We ran PBEsol, with HSE06's band energies on chalcopyrite CuAlS2 (carriers: electrons) and found that its acoustic phonons' share of the electrons' resistance, to the nearest 5% is 5 % and its electrons' density-of-states mass on HSE06's bands is 0.50 mₑ.